Simulation summary

crystal, symmetry, case, theory, length of the most stretched Mo–Al bond at 0% tensile strain [Å], length of the most stretched Mo–Al bond at 1% tensile strain [Å], length of the most stretched Mo–Al bond at 2.5% tensile strain [Å], length of the most stretched Mo–Al bond at 5% tensile strain [Å], length of the most stretched Mo–Al bond at 7.5% tensile strain [Å], length of the most stretched Mo–Al bond at 10% tensile strain [Å]
Mo3Al, Pm-3n, "Cr3Si-type, uniaxial tension along [111], other stress components relaxed", r2SCAN, 2.765, 2.777, 2.795, 2.827, 2.861, 2.895